DFT results

r²SCAN run on orthorhombic CaMgSr2 (Imm2, No. 44) finished: worst-axis ρ_0λ = 34.8 ×10⁻¹⁶ Ω m², current spin polarization = 4 %
r²SCAN run on orthorhombic GePtTa (Pnma, No. 62) finished: (V_xx − V_yy)/V_zz at the Ta site = 0.50, V_zz(Pt) = -7.33 ×10²¹ V/m², (V_xx − V_yy)/V_zz at the Pt site = 0.35
r²SCAN with spin–orbit coupling run on tetragonal HfMnPtRh (I-4m2, No. 119) finished: orbital moment μ_L of Rh for spins parallel to the a axis = 0.026 μB, orbital moment μ_L of Pt for spins parallel to the a axis = 0.035 μB
r²SCAN+rVV10 run on monoclinic Br4Cs2O2U (P21/c, No. 14), 300 K finished: anharmonic phonon linewidth as a percentage of phonon frequency (weighted by heat capacity) = 4.8
r²SCAN run on rhombohedral Na4O8RuSc3 (R-3m, No. 166) finished: mean Bader charge on sodium atoms = 0.86 e, mean Bader charge on scandium atoms = 2.05 e, mean Bader charge on ruthenium atoms = 1.41 e, mean Bader charge on oxygen atoms = -1.37 e
r²SCAN run on monoclinic O6Rb5U (C2/m, No. 12) finished: ΔE_hull = 39 meV atom⁻¹, atomization energy per atom = 4.34 eV/atom, density ρ = 5.08 g/cm³, heat of formation with spin-orbit effects included = -2.198 eV/atom
r²SCAN with spin–orbit coupling run on V2CrNi (P4/mmm) finished: orbital contribution to the Cr magnetic moment with spins oriented along the c axis = -0.003 μB, orbital moment μ_L of Cr for spins parallel to the a axis = -0.003 μB
r²SCAN+rVV10 with HSE06 band edges run on cubic FeS2(100)/tetragonal AlInP2(001) [zincblende (100)] (remark: this method missed its lab check) finished: ΔE_v (FeS2 relative to AlInP2) = -0.97 eV, ΔE_c (FeS2 relative to AlInP2) = -0.92 eV
r²SCAN+rVV10 run on orthorhombic AuRbSe (Cmcm, No. 63) finished: V_zz(Au) = -48.7 ×10²¹ V/m², (V_xx − V_yy)/V_zz at the Au site = 0.11
r²SCAN run on monoclinic Ag2GeSr8 (Cm, No. 8) finished: magnetic moment = 0.0 Bohr magnetons per atom
r²SCAN run on orthorhombic Ir2LaMg3PdY2 (Amm2, No. 38) finished: V_zz(Ir) = 17.9 ×10²¹ V/m², (V_xx − V_yy)/V_zz at the Ir site = 0.85, magnitude of e²qQ/h at the Ir site = 354 MHz, highest ν_NQR(Ir) = 197 MHz
r²SCAN shifted to the HSE06 gap run on monoclinic Ag2Be2F7 (C2/m, No. 12) finished: direct absorption coefficient at 589 nm = 3.3 per μm
r²SCAN+rVV10 run on TaN(11-20) [P-62m]/tetragonal V3B2(100) junction finished: work function of TaN minus that of V3B2 = 0.84 eV
r²SCAN run on Ir3Ge7 (Im-3m) finished: V_zz(Ir) = -4.55 ×10²¹ V/m², (V_xx − V_yy)/V_zz at the Ir site = 0.00, magnitude of e²qQ/h at the Ir site = 89.8 MHz, highest ν_NQR(Ir) = 44.9 MHz
r²SCAN run on Rb4RuO5 (C2) finished: electron effective mass along a direction 9° from [10−1] = 11 m₀, electron effective mass along a direction 18° from [101] = 28 m₀, conduction-band effective mass along b = 44 m₀
r²SCAN+rVV10 shifted to the HSE06 gap run on ReCl3 (R-3m) finished: direct absorption coefficient at 589 nm = 22 per μm
r²SCAN run on orthorhombic GeLa6N4 (Cmcm, No. 63) finished: ΔE_hull = 17 meV atom⁻¹, atomization energy per atom = 5.55 eV/atom, electronic DOS g(E_F) = 0.35 per eV per atom, γ_bare = 9.0 mJ/(mol K²), density ρ = 6.69 g/cm³
r²SCAN+rVV10 run on monoclinic Ba2O4Ta (C2/m, No. 12) finished: orbital-resolved DOS at E_F for Ba 5d (eV⁻¹ per Ba atom) = 0.13, orbital-resolved DOS at E_F for Ta 5d (eV⁻¹ per Ta atom) = 0.27, orbital-resolved DOS at E_F for O 2p (eV⁻¹ per O atom) = 0.016
r²SCAN run on monoclinic BCuSe2 (C2/m, No. 12), 600 K (remark: metallic, and in good metals electrons carry most of the heat; the lattice part leaves out scattering by electrons, so may be too high) finished: κ_L (isotopically pure) = 0.97 W/(m K)
r²SCAN run on orthorhombic Mn6PtRh5 (Cmmm, No. 65) finished: V_zz(Pt) = -2.80 ×10²¹ V/m², (V_xx − V_yy)/V_zz at the Pt site = 0.36
r²SCAN with HSE06 band edges run on Ca2GeO4 (Pnma), N on O's site, site 4c at 0.41 0.25 0.26 finished: E(3+/2+) - E_VBM = 0.84 eV
r²SCAN+rVV10 run on trigonal F2MgO6S2 (P-3, No. 147), 300 K finished: percentage of the inverse lifetime of heat-carrying phonons due to four-phonon collisions = 13, percentage of lattice thermal conductivity from wave-like tunnelling = 9
r²SCAN with spin–orbit coupling run on MgCoRh2 (P4/mmm) finished: MCA constant = 0.0012 MJ/m³, magnetic anisotropy energy (MAE) = 0.0004 meV per magnetic atom
r²SCAN+rVV10 run on Cs2NbAt2Br4 (I4/mmm) finished: V_zz(Cs) = 2.27 ×10²¹ V/m², (V_xx − V_yy)/V_zz at the Cs site = 0.58, magnitude of e²qQ/h at the Cs site = 0.188 MHz, highest ν_NQR(Cs) = 0.039 MHz, V_zz(Nb) = 11.1 ×10²¹ V/m², (V_xx − V_yy)/V_zz at the Nb site = 0.39